| Compound | Symmetry | Case | experiment | Method | Remark | Result |
|---|---|---|---|---|---|---|
| In2PSb | Cm | - | - | HSE06 | - | calculated energy gap 0.5 eV |
| K2ScSbTe4 | P2/m | - | - | r2SCAN | - | ⟨ε∞⟩ 9.264; n∞ (orientational average) 3.044 |
| Mo2GeSi3 | Amm2 | - | - | LDA | - | calculated energy gap 0.0 eV |
| MgYIr2Ge2 | P-3m1 | - | - | HSE06 | - | stiffness matrix element C33 178.8 GPa; stiffness matrix element C44 58.74 GPa; Poisson's ratio from the Hill-averaged bulk and shear moduli 0.293; polycrystalline longitudinal sound velocity 4.508 km s⁻¹; polycrystalline transverse sound velocity 2.440 km s⁻¹; ΘD (elastic) 312.8 K |
| Hg2Zn3Se4Te | R3m | -0.5% biaxial strain in the (0001) plane | - | Stillinger-Weber (force field) | - | cell volume per atom 26 A^3/atom |
| RuAl | R-3m | - | RuAl (B2, Pm-3m): density = 7.95 g/cm³ | r2SCAN | - | cell length a 4.219 Å; unit-cell edge length c 5.162 Å; density ρ 8.015 g/cc; mean nearest-neighbour distance 2.581 Å; mean nearest-neighbour (NN) distance of aluminum for a coordination number of 8 2.583 Å |
| W3Rh | Immm | - | - | r²SCAN+rVV10 | - | N(E) within ~0.2 eV of EF 0.880 states/eV per atom; ⟨vF⟩ 3.658 10⁵ m/s |
| Na2TeBr4I2 | C2/m | - | - | HSEsol | - | calculated direct band gap 2.614 eV |
| HfZr3Ga4 | Cm | - | - | r2SCAN | - | cell volume per atom 19 A^3/atom |
| TiSnO4 | I4_1/amd | on the lattice of HfSnO4 | - | DD-PBE0 | - | calculated energy gap 4.2 eV |
| Pt3Cu | P4/mmm | on the lattice of Au3Cu | - | HSE06 | - | N(E) within ~0.2 eV of EF 1.132 states/eV per atom; ⟨vF⟩ 3.827 10⁵ m/s |
| Ga6Se5S | P3m1 | at 6 GPa | - | r²SCAN+D3(BJ) | - | softest optical mode frequency at q = 0 (negative if unstable) 29.73 cm^-1 |
| CdHg3S3Se | R3m | - | - | r2SCAN | - | E_form -0.4 eV per atom |
| ZrNiAs | P6_3/mmc | - | - | PBEsol | - | N(E) within ~0.2 eV of EF 0.652 states/eV per atom; GH 80.36 GPa; Young's modulus (Voigt–Reuss–Hill average) 207.7 GPa; stiffness matrix element C11 310.9 GPa; stiffness matrix element C12 163.9 GPa; stiffness matrix element C13 99.78 GPa |
| Ga3BN2P2 | P3m1 | on the lattice of Al3BN2P2 | - | HSE06 | - | softest optical mode frequency at q = 0 (negative if unstable) 68.29 cm^-1 |
| CsRbH2Cl4 | I422 | - | - | r2SCAN | - | εs 8 |
| La2S2BrI | Pmm2 | - | - | r²SCAN+D3(BJ) | doubtful: it relaxed to a cell whose proportions differ from the given one's by over 8% | mh* (harmonic average over directions) 0.896 m₀ |
| K3NaS4O10 | Pm | - | - | DSH | - | calculated direct band gap 7.130 eV |
| ZrRu3B | Pm-3m | - | - | HSE06 | - | compression modulus 266 GPa |
| Ba2AuO2Cl | R-3m | - | - | r2SCAN | - | calculated direct band gap 2.628 eV |
| SrCu2O2 | I4_1/amd | -2% uniaxial strain along [001] | - | PBEsol | - | cell volume per atom 14 A^3/atom |
| ZrAgAl | P-6m2 | +1.5% uniaxial strain along [0001] | - | r2SCAN | without LO-TO splitting | top zone-centre optical mode 314 cm^-1 |
| CsIn2 | Imma | - | - | HSE06 | - | calculated energy gap 0.0 eV |
| Pb5ZnSe6 | C2/m | - | - | PET-MAD-S 1.6 (machine-learned potential) | - | softest optical mode frequency at q = 0 (negative if unstable) -78.27 cm^-1 |
| Mn2CoPt9 | P-3m1 | - | - | PET-OMat-S (machine-learned potential) | not the ground state | softest optical mode frequency at q = 0 (negative if unstable) 63.55 cm^-1 |
| IrAu3 | I4/mmm | - | - | PET-MAD-S 1.6 (machine-learned potential) | - | cell volume per atom 17 A^3/atom |
| MgInAlO4 | Imma | - | - | HSE06 | - | cell length a 5.914 Å; cell parameter along the b axis 6.126 Å; unit-cell edge length c 8.571 Å; density ρ 4.923 g/cc; mean nearest-neighbour distance 1.971 Å |
| Rb2InSbTe4 | P2/m | - | - | PET-MAD-S 1.6 (machine-learned potential) | - | E_form -0.7 eV per atom |
| Pd3Sn4 | C2/m | - | - | MACE-MPA-0 (machine-learned potential) | - | E_form -0.5 eV per atom |
| MgTiNi2 | Fm-3m | on the lattice of MgZrNi2 | - | LDA (VWN) | - | net magnetic moment μ 0.0 μ_B/atom |
| PbSnSSe | R3m | at 4.5 GPa | - | PBEsol | without LO-TO splitting | top zone-centre optical mode 202 cm^-1 |
| Hg5SSe3Te | Imm2 | - | - | PET-OMat-S (machine-learned potential) | - | GH 14.15 GPa; Young's modulus (Voigt–Reuss–Hill average) 37.97 GPa; Poisson's ratio from the Hill-averaged bulk and shear moduli 0.342; polycrystalline longitudinal sound velocity 2.811 km s⁻¹; polycrystalline transverse sound velocity 1.378 km s⁻¹; ΘD (elastic) 146.4 K |